Simulation summary

Within rev-vdW-DF2, LaBTe$_3$ (R32) is found to have a net magnetization of 0.00 μB/atom.

NaRuGe (I$\bar{4}$2m) was studied in r2SCAN meta-GGA, where its net magnetization equals 0.00 μB/atom.

Within HSE06 hybrid DFT, LiNi$_3$Si$_2$O$_8$ (C2/m) is found to have a net magnetization of 0.36 μB/atom.

MgHg(SeO$_3$)$_2$ (P2$_1$/c) was studied in r2SCAN meta-GGA, where its net magnetization equals 0.00 μB/atom.

Within r2SCAN meta-GGA, Li$_4$Mg$_3$O$_5$ (R$\bar{3}$m) is found to have a net magnetization of 0.00 μB/atom.

Within rev-vdW-DF2, Pt$_3$TeBr$_4$Cl$_2$ (Pm) is found to have a net magnetization of 0.00 μB/atom.

Within DFT (PBE), CaGdAlO$_4$ (Cmc2$_1$) is found to have a net magnetization of 0.00 μB/atom.

Within DFT (PBE), K$_3$Au$_3$Bi$_2$ (R$\bar{3}$m) is found to have a net magnetization of 0.00 μB/atom.

Within r2SCAN+D4, SbSCl$_9$ (R$\bar{3}$m) is found to have a net magnetization of 0.00 μB/atom.

Rb$_3$NiF$_6$ (I4/m) was studied in r2SCAN+U, where its net magnetization equals 0.30 μB/atom.

Within r2SCAN meta-GGA, CuCo$_2$S$_3$ (Cc) is found to have a net magnetization of 0.01 μB/atom.

AsS$_3$ (C2) was studied in r2SCAN+rVV10, where its net magnetization equals 0.00 μB/atom.